DFT results

| crystal | symmetry | system | method | remark | result |
|---|---|---|---|---|---|
| Ti<sub>4</sub>SnC<sub>2</sub>P | P-6m2, hexagonal | - | TM | - | average DOS within approximately ±0.4 eV of the Fermi level 0.389 states/eV per atom |
| Y<sub>3</sub>Pt<sub>2</sub>Au<sub>3</sub> | P31m, trigonal | neutral interstitial Au, 24 atoms per supercell | r2SCAN+SOC | - | average DOS within approximately ±0.4 eV of the Fermi level 0.502 states/eV per atom |
| Au<sub>5</sub>Ag<sub>2</sub>In<sub>3</sub> | C2/c, monoclinic | - | r2SCAN+SOC | - | average DOS within approximately ±0.4 eV of the Fermi level 0.294 states/eV per atom |
| Ta<sub>2</sub>NbRu<sub>4</sub>Co<sub>5</sub> | Pm, monoclinic | - | rVV10 | - | average DOS within approximately ±0.4 eV of the Fermi level 1.083 states/eV per atom |
| HfPdCu | P4/nmm, tetragonal | neutral Pd-on-Hf antisite defect, 24 atoms per supercell | r2SCAN+D3(BJ)-ATM | - | average DOS within approximately ±0.4 eV of the Fermi level 0.443 states/eV per atom |
| Ca<sub>2</sub>CuZn<sub>4</sub>Ge<sub>3</sub> | P-4m2, tetragonal | neutral Ge vacancy (4-fold site), 30 atoms per supercell | HSE06 | - | average DOS within approximately ±0.4 eV of the Fermi level 0.276 states/eV per atom |
| Ti<sub>2</sub>Sn | P6<sub>3</sub>/mmc, hexagonal | Cu dopant on a Sn site, 1 in every 12 substituted | PBEsol | - | average DOS within approximately ±0.4 eV of the Fermi level 1.006 states/eV per atom |
| C49 HfSi2 | Cmcm | - | SCAN | - | average DOS within approximately ±0.4 eV of the Fermi level 0.247 states/eV per atom |
| MgPd<sub>5</sub>Ga<sub>2</sub> | I4/mmm, tetragonal | neutral Pd vacancy (next to 4 Ga, 2 Mg and 6 Pd), 32 atoms per supercell | r2SCAN | - | average DOS within approximately ±0.4 eV of the Fermi level 0.274 states/eV per atom |
| NiSO | P4/nmm, tetragonal | - | OFR2 | - | average DOS within approximately ±0.4 eV of the Fermi level 0.798 states/eV per atom |
| CaScHf2N4 | Imma | - | BEEF-vdW | - | average DOS within approximately ±0.4 eV of the Fermi level 0.171 states/eV per atom |
| Ta2WMoC4 | P3m1 | Hf substituting for Ta (site 1 of 2), 1 in 8 | vdW-DF3-opt2 | - | average DOS within approximately ±0.4 eV of the Fermi level 0.508 states/eV per atom |
| ZrPd<sub>5</sub>Zn<sub>4</sub> | P4/mmm, tetragonal | - | r2SCAN+SOC | - | average DOS within approximately ±0.4 eV of the Fermi level 0.408 states/eV per atom |
| beta-Cr2N | P-31m | - | r2SCAN | - | average DOS within approximately ±0.4 eV of the Fermi level 1.021 states/eV per atom |
| Mo2Ir3Rh3 | P-6m2 | neutral Mo-on-Ir antisite, 24-atom cell | r2SCAN+rVV10+SOC | - | average DOS within approximately ±0.4 eV of the Fermi level 0.659 states/eV per atom |
| ScZr4Se8 | R-3m | - | HISS | - | average DOS within approximately ±0.4 eV of the Fermi level 0.319 states/eV per atom |
| Hf2ScPt2Ag3 | Amm2 | - | r2SCAN | - | average DOS within approximately ±0.4 eV of the Fermi level 0.484 states/eV per atom; polycrystalline shear modulus in the Voigt-Reuss-Hill approximation 53.45 GPa; aggregate Young's modulus Y (VRH) 140.7 GPa; formation energy referenced to the P-62m phases of Sc<sub>3</sub>Pt<sub>2</sub>Ag<sub>3</sub> and Hf<sub>3</sub>Pt<sub>2</sub>Ag<sub>3</sub> -6.815 meV per atom; Poisson's ratio ν<sub>H</sub> in the Hill approximation 0.316; polycrystalline P-wave velocity 4.026 km/s |
| Hf<sub>4</sub>RhAu | P4/mmm, tetragonal | neutral Hf-on-Rh antisite defect, 24 atoms per supercell | HSE06 | - | average DOS within approximately ±0.4 eV of the Fermi level 0.628 states/eV per atom |
| W<sub>4</sub>Ni<sub>3</sub> | P1, triclinic | Nb dopant on a W site (site 2 of 4), 1 in every 16 substituted | PBEsol | - | average DOS within approximately ±0.4 eV of the Fermi level 0.916 states/eV per atom |
| Ta<sub>4</sub>WMo<sub>3</sub> | Pmmm, orthorhombic | - | HSE06 | - | average DOS within approximately ±0.4 eV of the Fermi level 0.689 states/eV per atom |
| L12 NbRu<sub>3</sub> | - | Zr dopant on a Nb site, doped with 25% zirconium | HSE06 | - | average DOS within approximately ±0.4 eV of the Fermi level 0.831 states/eV per atom |
| Bi<sub>2</sub>Pd | Fm-3m, cubic | - | SCAN | - | average DOS within approximately ±0.4 eV of the Fermi level 0.374 states/eV per atom |
| TaNb<sub>4</sub>Si<sub>3</sub> | C2/c, monoclinic | - | r2SCAN | - | average DOS within approximately ±0.4 eV of the Fermi level 0.513 states/eV per atom |
| yttrium tetraboride (YB<sub>4</sub>) | P4/mbm, tetragonal | Sr dopant on an Y site, 1 in every 8 substituted | PBEsol | - | average DOS within approximately ±0.4 eV of the Fermi level 0.124 states/eV per atom |
| AlB2 | P6/mmm | Rh substituting for Al, 1 in 18 | r2SCAN+SOC | - | average DOS within approximately ±0.4 eV of the Fermi level 0.133 states/eV per atom |
| PdNi<sub>2</sub>Ge<sub>2</sub>Si | P4mm, tetragonal | neutral Pd vacancy, 24 atoms per supercell | LDA | - | average DOS within approximately ±0.4 eV of the Fermi level 0.480 states/eV per atom |
| Sc3BC3 | P4/mmm | neutral B vacancy, 28-atom cell | r2SCAN | - | average DOS within approximately ±0.4 eV of the Fermi level 0.301 states/eV per atom |
| Sc3IrO | Cmcm | S substituting for O, 1 in 6 | HSE06 | - | average DOS within approximately ±0.4 eV of the Fermi level 0.512 states/eV per atom |
| Mg<sub>2</sub>MnIr<sub>5</sub>B<sub>2</sub> | P4/mbm, tetragonal | neutral B-on-Mn antisite defect, 40 atoms per supercell | HSE06 | not the ground state | average DOS within approximately ±0.4 eV of the Fermi level 0.234 states/eV per atom; spin polarisation of the electronic states near the Fermi level 10.30 %; net magnetic moment of the simulation cell (spin only) 11.48 Bohr magnetons; maximum spin magnetic moment on a single atom 4.003 Bohr magnetons |
| Zr<sub>3</sub>Pd<sub>4</sub> | R-3, rhombohedral | In dopant on a Pd site (site 2 of 3), 1 in every 16 substituted | r2SCAN+rVV10 | - | average DOS within approximately ±0.4 eV of the Fermi level 0.747 states/eV per atom |
| D022 Pd<sub>3</sub>In | - | Ag dopant on a Pd site (site 1 of 2), 1 in every 24 substituted | r2SCAN | - | average DOS within approximately ±0.4 eV of the Fermi level 0.419 states/eV per atom |
| BaAg<sub>2</sub>GaSn | P4/nmm, tetragonal | Mg dopant on a Sn site, doped with 25% magnesium | HSEsol | doubtful | average DOS within approximately ±0.4 eV of the Fermi level 0.395 states/eV per atom |